Crystal & Symmetry & System & Theory & Remark & Result & expt. \\
\hline
GeSb & Fm-3m & - & PBEsol & - & formation energy 0.1 eV per atom & - \\
(010) NiPtV surface & Imm2 & 5.5 Å thick & SevenNet-0 (machine-learned potential) & - & surface energy 2.3 J/m² & - \\
bct Sn & I4/mmm & (110) surface, 10.0 Å film & LDA & - & density of states within about 0.2 eV of the Fermi level 0.487 states/eV per atom & - \\
HgZnCd$_{6}$Se$_{8}$ & P1 & - & PET-OMat-S (machine-learned potential) & - & volume 29 Å³ per atom & - \\
Ba2ZrTiO6 & P4mm & N substituting for O (next to 1 Ti), 1 in 24 & PBEsol & - & lattice constant a 5.740 Å; lattice constant c 4.161 Å; mean distance from the doped site to its nearest neighbour 1.902 Å; change in volume per atom 0.172 % & - \\
Ca$_{8}$SCl$_{15}$ & Cm & dopants far apart & PBE+D3(BJ) & - & net spin moment of the cell 2 μB; largest spin moment on one atom 0.612 μB & - \\
VSc$_{6}$Te$_{2}$ & P-62m & - & PET-MAD-S 1.6 (machine-learned potential) & - & bulk modulus 59 GPa & - \\
(010) MoWSi$_{4}$ surface & Cmmm & 15.7 Å thick & PBEsol & doubtful: it includes the strain energy of another functional's geometry & surface energy 2.8 J/m² & - \\
YB$_{2}$C$_{2}$ & P4/mbm & Sr$_\text{Y}$ center, 1-in-8 replacement & PET-OMAD-S (machine-learned potential) & - & substitution energy 1.2 eV & - \\
ZrO2 & Pnma & (010) surface, 6.0 Å film & PBEsol & - & surface energy 0.5 J/m² & ZrO2 (monoclinic, P21/c): mean surface energy 1.9 J/m² (surface enthalpy, derived from calorimetric data) \\
GaAlSc$_{8}$N$_{10}$ & R-3m & - & SevenNet-l3i5+D3(BJ) (machine-learned potential) & - & elastic constant C44 112.7 GPa; highest zone-centre vibration of the computed cell 755.6 cm⁻¹; Poisson's ratio (Hill average) 0.262; longitudinal speed of sound in a polycrystal 8.953 km/s; transverse speed of sound in a polycrystal 5.085 km/s; elastic Debye temperature 762.6 K & - \\
ZrWSi$_{2}$ & - & (010) slab, ~10 Å thick, indexed on the ordered crystal's axes, outermost Zr replaced by V & r2SCAN & - & magnetic moment 0.5 μB per atom & - \\
rock-salt NaF & Fm-3m & neutral H interstitial, 32-atom cell & r2SCAN & - & calculated gap between filled and empty levels 3.521 eV & - \\
Al$_{2}$LiNaS$_{4}$ & P3m1 & - & PBE & - & volume 22 Å³ per atom & - \\
Ga$_{5}$P$_{4}$As & Cm & - & PBE & - & lattice constant a 13.02 Å; lattice constant b 3.926 Å; lattice constant c 9.619 Å; density 4.247 g/cm³; mean distance to the nearest neighbour 2.392 Å; β of the conventional cell 119.5 ° & - \\
(100) HfZrSe$_{4}$ surface & I-4m2 & 10.5 Å thick & PBEsol & - & mean distance to the nearest neighbour 2.540 Å; distance between the film's outermost nuclei 8.809 Å; shortest distance between two atoms 2.463 Å & - \\
FeCo & - & (110) slab, ca. 10 Å thick, outermost iron exchanged for titanium & r2SCAN & doubtful & density of states within about 0.2 eV of the Fermi level 0.448 states/eV per atom; spin polarisation near the Fermi level 9.87 %; largest spin moment on one atom 3.115 μB & - \\
Sn$_{2}$Si$_{3}$Ge$_{5}$ & Imm2 & P$_\text{Ge}$ center (next to 4 Si), 10% P doping & PBEsol & - & calculated gap between filled and empty levels 0.000 eV & - \\
(100) MnP-type platinum monogermanide surface & - & 8.7 Å thick & PBE & - & surface energy 1.3 J/m² & - \\
Sn$_{6}$CuAu$_{5}$ & P-3m1 & - & PBEsol & - & lattice constant a 4.303 Å; lattice constant c 16.30 Å & - \\
MgScB4 & Pmmm & Li substituting for Mg, 1 in 4 & PBEsol & - & lattice constant a 3.096 Å; lattice constant b 3.503 Å; lattice constant c 5.291 Å; mean distance from the doped site to its 12 nearest neighbours 2.486 Å; change in volume per atom -0.784 % & - \\
Y2ScNbO7 & Cm & (010) surface, 9.6 Å film & MACE-MPA-0 (machine-learned potential) & - & surface energy 1.2 J/m² & - \\
InGa2Sb3 & Imm2 & (100) surface, 8.8 Å film & PBE & doubtful: it includes the strain energy of another functional's geometry & surface energy 0.4 J/m² & - \\
(10-10) FeHfGe surface & P-62m & 5.6 Å thick & LDA & doubtful: it includes the strain energy of another functional's geometry & surface energy 2.9 J/m² & - \\